First-principles data

O10 Sb2 Ta1 V1 (Cm); LDA; formation energy from the elements -2.21 eV per atom
Mg1 O5 Si1 Sn1 (Amm2); r²SCAN; formation energy from the elements -2.36 eV per atom
ordered Sb$_2$S$_{0.5}$SeTe$_{1.5}$ (Cm); r2SCAN+D3(BJ); formation energy from the elements -0.22 eV per atom
WMo (Cmmm); PBE; formation energy from the elements 0.00 eV per atom
Sn2Pb2P2BrCl (P2/m); PBE; formation energy from the elements -0.38 eV per atom
Al2SeS (P-3m1), sheet, 1 layer; r²SCAN (remark: doubtful: it includes the strain energy of another functional's geometry); formation energy from the elements -0.92 eV per atom
ordered Na$_{0.5}$Li$_{0.5}$Ta$_{0.5}$Nb$_{0.5}$S$_3$ (R3); PBE; formation energy from the elements -0.92 eV per atom
ordered CrI$_{0.5}$Br$_{2.5}$, two-dimensional (2D) nanosheet; PBEsol; formation energy from the elements -0.87 eV per atom
ordered In$_{0.5}$Ga$_{0.5}$As$_{0.75}$Sb$_{0.25}$ (Amm2); PBEsol (remark: doubtful: it includes the strain energy of another functional's geometry); formation energy from the elements -0.17 eV per atom
Cs2 Pd3 S4 (Fmmm); optB88-vdW; formation energy from the elements -0.89 eV per atom
Ge1 O6 Sc2 Zn1 (R3); SevenNet-l3i5 (machine-learned potential); formation energy from the elements -2.52 eV per atom
ordered Na$_{0.5}$Li$_{0.5}$Ta$_{0.5}$Nb$_{0.5}$O$_3$ (C2); revPBE (remark: doubtful: it includes the strain energy of another functional's geometry); formation energy from the elements -2.46 eV per atom